DFT results

Li2AlGaSe4 in P-42m was studied in PET-MAD-S 1.6 (machine-learned potential), where its energy of mixing from LiGaSe2 and LiAlSe2 in the P-4m2 structure equals 0.486 meV/atom.
Within r²SCAN, the V2Au3 (1 1 0) surface in No. 129 (thickness t = 7.0 Å) (remark: not the ground state; doubtful) is found to have a largest spin moment on one atom of 2.478 μB.
ordered ZnS0.2Se0.6Te0.2 in No. 160 was studied in GGA-PBEsol, where its mean electron effective mass equals 0.09 m_e.
The neutral H interstitial (H_i) in PdAu12Ag3 in No. 123 (32-site supercell, all Δμ = 0 relative to the elemental phases) was studied in GGA-PBEsol, where its formation energy equals 0.45 eV.